Q: What does DFT-r2SCAN give for half-Heusler YPtSb?
A: The modulus of rigidity (G) is 53 GPa and the Young modulus is 136 GPa.